Simulation summary

According to DFT (r2SCAN), off-center Cl on Al's site in Al$_{2}$La [No. 227] (remark: not checked against measurements) has a formation energy relative to that of Cl's most stable site (extreme Al-rich limit, where a native defect costs no energy) of 2.29 eV, a formation energy relative to that of Cl's most stable site (extreme La-rich limit, where a native defect costs no energy) of 0.00 eV and a formation energy relative to that of Cl's most stable site (chemical potentials midway between their two extremes) of 0.30 eV.
At the RPBE level, Cl on the Co site ($\mathrm{Cl_{Co}}$) in CoSi$_{2}$ [No. 225] (remark: not checked against measurements) shows a formation energy relative to that of Cl's most stable site (extreme Co-rich limit, where a native defect costs no energy) of 0.26 eV, a formation energy relative to that of Cl's most stable site (extreme Si-rich limit, where a native defect costs no energy) of 0.00 eV and a formation energy relative to that of Cl's most stable site (chemical potentials midway between their two extremes) of 0.00 eV.
According to DFT (PBEsol), Cl on the Si site ($\mathrm{Cl_{Si}}$) in Ru$_{2}$Si [No. 62] (remark: not checked against measurements) has a formation energy relative to that of Cl's most stable site (extreme Ru-rich limit, where a native defect costs no energy) of 0.00 eV, a formation energy relative to that of Cl's most stable site (extreme Si-rich limit, where a native defect costs no energy) of 1.16 eV and a formation energy relative to that of Cl's most stable site (chemical potentials midway between their two extremes) of 0.14 eV.
At the DFT (r2SCAN) level, a Cl interstitial ($\mathrm{Cl_{i}}$) in Al$_{3}$V [No. 139] (D022 structure) (remark: not checked against measurements; a host atom left its site as it relaxed) shows a formation energy relative to that of Cl's most stable site (extreme Al-rich limit, where a native defect costs no energy) of 4.06 eV, a formation energy relative to that of Cl's most stable site (extreme V-rich limit, where a native defect costs no energy) of 2.51 eV and a formation energy relative to that of Cl's most stable site (chemical potentials midway between their two extremes) of 2.86 eV.
According to RPBE, off-center Cl on Si's site in HfSi [Pnma] (remark: not checked against measurements) has a formation energy relative to that of Cl's most stable site (extreme Hf-rich limit, where a native defect costs no energy) of 0.00 eV, a formation energy relative to that of Cl's most stable site (extreme Si-rich limit, where a native defect costs no energy) of 1.46 eV and a formation energy relative to that of Cl's most stable site (chemical potentials midway between their two extremes) of 0.00 eV.
According to DFT (PBEsol), Cl on Al's site in Al3Y [P63/mmc] (remark: not checked against measurements) has a formation energy relative to that of Cl's most stable site (extreme Al-rich limit, where a native defect costs no energy) of 0.13 eV, a formation energy relative to that of Cl's most stable site (extreme Y-rich limit, where a native defect costs no energy) of 0.00 eV and a formation energy relative to that of Cl's most stable site (chemical potentials midway between their two extremes) of 0.00 eV.
According to RPBE, off-center Cl on Ta's site in Al$_{3}$Ta [No. 139] (D022 structure) (remark: not checked against measurements) has a formation energy relative to that of Cl's most stable site (extreme Al-rich limit, where a native defect costs no energy) of 0.00 eV, a formation energy relative to that of Cl's most stable site (extreme Ta-rich limit, where a native defect costs no energy) of 0.20 eV and a formation energy relative to that of Cl's most stable site (chemical potentials midway between their two extremes) of 0.00 eV.
At the DFT (r2SCAN) level, Cl on the Au site ($\mathrm{Cl_{Au}}$) in AuAl$_{2}$ [No. 225] (remark: not checked against measurements) shows a formation energy relative to that of Cl's most stable site (extreme Au-rich limit, where a native defect costs no energy) of 1.38 eV, a formation energy relative to that of Cl's most stable site (extreme Al-rich limit, where a native defect costs no energy) of 0.00 eV and a formation energy relative to that of Cl's most stable site (chemical potentials midway between their two extremes) of 0.00 eV.
At the DFT (PBEsol) level, a chlorine substitutional on aluminum in Os2Al3 [I4/mmm] (Al 2a site) (remark: not checked against measurements) shows a formation energy relative to that of Cl's most stable site (extreme Os-rich limit, where a native defect costs no energy) of 1.59 eV, a formation energy relative to that of Cl's most stable site (extreme Al-rich limit, where a native defect costs no energy) of 2.30 eV and a formation energy relative to that of Cl's most stable site (chemical potentials midway between their two extremes) of 1.59 eV.
At the DFT (r2SCAN) level, off-center Cl on Mo's site in Al$_{5}$Mo [No. 167] (remark: not checked against measurements) shows a formation energy relative to that of Cl's most stable site (extreme Al-rich limit, where a native defect costs no energy) of 0.00 eV, a formation energy relative to that of Cl's most stable site (extreme Mo-rich limit, where a native defect costs no energy) of 2.22 eV and a formation energy relative to that of Cl's most stable site (chemical potentials midway between their two extremes) of 0.58 eV.
According to RPBE, off-center Cl on Cu's site in CuAl [No. 12] (the 2a Cu site, cell with β = 125°) (remark: not checked against measurements) has a formation energy relative to that of Cl's most stable site (extreme Cu-rich limit, where a native defect costs no energy) of 0.82 eV, a formation energy relative to that of Cl's most stable site (extreme Al-rich limit, where a native defect costs no energy) of 0.68 eV and a formation energy relative to that of Cl's most stable site (chemical potentials midway between their two extremes) of 0.68 eV.
According to DFT (r2SCAN), substitutional Cl in Rh [Fm-3m] (remark: not checked against measurements) has a formation energy relative to that of Cl's most stable site of 0.00 eV.